First-principles data

Q: What does r2SCAN ΔSCF on r2SCAN+rVV10 geometries give for an O atom (bonded to H and C, and to Hf of the surface; accepting an H bond from N, donating an H bond to O) of intact adsorbed iPrOH on aminated (001) surface of monoclinic HfO2 with 3.8 bridging NH2 and 3.8 bridging OH groups per nm² (surface coverage 0.95 nm⁻²) (remark: its lab check passed, but had no case like this; the surface is metastable, as it has a lower form)?
A: The core-level O 1s binding energy (from the vacuum level of the adsorbate-free surface, calibrated to one measured line) is 537.70 eV, the core-level O 1s binding-energy shift (relative to the substrate's own line) is 2.99 eV, the initial-state part of the O 1s shift (relative to the substrate's own line) is 1.74 eV and the final-state (screening) part of the O 1s shift (relative to the substrate's own line) is 1.25 eV.

Task: estimate the r2SCAN ΔSCF on r2SCAN+rVV10 geometries result for a surface O atom (bonded to Si, and to Sn of the adsorbate; 0.1 Å above the adsorbate-free surface's top heavy atom; one of 2 alike) beside the adsorbed product of the step O-H* + O-SnCl3* → (O)2SnCl2* + HCl (earlier: SnCl4 binds at O-H and loses Cl as HCl) on non-crystalline SiO2 carrying 4.1 OH per nm² of surface (surface coverage 0.69 nm⁻²) (remark: its lab check passed, but had no case like this; one small patch, and a learned potential made the glass; the surface is metastable, as it has a lower form; the product may have lower forms).
Answer: core-level O 1s binding energy (from the vacuum level of the adsorbate-free surface, calibrated to one measured line) 537.61 eV, core-level O 1s binding-energy shift (relative to the substrate's own line) -0.60 eV, initial-state part of the O 1s shift (relative to the substrate's own line) -0.18 eV and final-state (screening) part of the O 1s shift (relative to the substrate's own line) -0.42 eV